Calculated properties

## amorphous InGaZnO4 of low density (4.75 g/cm³), O atom (bonded to 1 In and 2 Ga; 2.09 Å from the defect) at an O vacancy (charge +2; the missing O was bonded to 2 In, 1 Ga and 1 Zn; nearest metals Ga at 2.1 Å, In at 2.2 Å, In at 2.7 Å, Zn at 2.9 Å and Ga at 3.1 Å)
r2SCAN meta-GGA results
remark: not checked against measurements; a learned potential made the glass; includes a lasting rearrangement of the glass; without the cell's charged background, about 0.2 eV higher per unit of positive charge; with the core hole its sign may differ
O 1s XPS binding energy shift (initial-state approximation) referenced to the mean of all O sites in the defect-free film: 0.62 eV
initial-state contribution to the O 1s binding energy shift, referenced to the same atom with no defect present: 0.63 eV